Computed values

Formula, Space group, System, Functional, Result, experimental value
orthorhombic tantalum(V) oxide (Ta2O5), #25, "biaxial ε_∥ = +2%, (001) plane", PBEsol, a-axis length 3.911 Å; lattice constant b 7.456 Å; c 6.118 Å; theoretical density 8.227 g/cc; ⟨d_NN⟩ 1.953 Å; shortest Ta–neighbor distance in the first coordination shell 1.928 Å, unstrained Ta2O5 (rhombic): density 8.2 g/cm³
tetragonal CHfNZr, #123, -, PBEsol, a-axis length 3.241 Å; c 4.578 Å; theoretical density 10.21 g/cc; ⟨d_NN⟩ 2.289 Å, -
AuAlPCl, R3m, -, PBE+D3(BJ), a-axis length 3.668 Å; c 19.76 Å; theoretical density 6.281 g/cc; ⟨d_NN⟩ 2.501 Å, -
tetragonal intermetallic Co2CuAl2, #139, -, PBEsol, a-axis length 2.817 Å; c 14.92 Å; theoretical density 6.605 g/cc; ⟨d_NN⟩ 2.462 Å, -